Calculated properties

| formula | symmetry | functional | remark | highest-frequency Γ mode without LO–TO splitting [cm-1] |
|---|---|---|---|---|
| tetragonal MgSc2Ir | P4/mmm, no. 123 | DFT (PBEsol) | without LO-TO splitting | 260 |